Crystal, Case, Theory, Remark, Result
2H-tungsten disulphide, "C dopant on a S site next to a C dopant on a S site, 2H polytype, at the measured lattice, charge 0, D3h symmetry, local vibrational mode: the 3rd highest of 5, shared by the defect's C and C, 2-fold degenerate", PBEsol, -, ν_harm 666 1/cm
monoclinic HfO2(001) between TaN(001) electrodes, Ta atom (bonded to 1 C at 1.95 Å and 4 N at 2.05 to 2.70 Å; bonded to the added C; 0.3 Å outside the electrode's outer plane) at C on O's site (2.2 Å into the monoclinic HfO2(001) from the electrode's outer plane) in a stack, r2SCAN ΔSCF, "atoms' shifts narrowly missed their lab check; one small model of the interface; the stack has a lower, rebuilt form", Ta 4f chemical shift relative to the same atom in the absence of the defect -0.48 eV